Computed values

BEEF-vdW gives carbon incorporated on the oxygen sublattice in RuO2 (#136) (site fraction 1/16) (remark: doubtful: it includes the strain energy of another functional's geometry) a substitution energy E_sub of 3.69 eV.
HSE06 gives a thin (001)-oriented layer of Hf2Ta3 (around 9 Å thick, {433} surface in the parent cubic setting, substitutional Sc on the outermost Hf sites) a calculated E_g of 0.00 eV.